Calculated properties

Task: estimate the r2SCAN ΔSCF on r2SCAN+rVV10 geometries result for a surface O atom (bonded to Si; accepting 2 H bonds from O; 0.4 Å below the adsorbate-free surface's top heavy atom) beside reacted 1,3-dimethylimidazol-2-ylidene (turned into C5H9N2 (with H from the slab, with no bond to the surface)) on α-cristobalite SiO2(101) with 4.9 single silanols per nm² (coverage 0.61 per nm²) (remark: its lab check passed, but had no case like this; other products may be lower).
Answer: binding energy E_b of the oxygen 1s level with respect to the vacuum level of the surface without adsorbates (calibrated to one measured line) 535.27 eV, binding energy offset of the oxygen 1s photoemission peak from the substrate's own peak -2.71 eV, initial-state O 1s chemical shift referenced to the substrate signal -2.01 eV and ΔBE_final(O 1s) vs. substrate peak -0.70 eV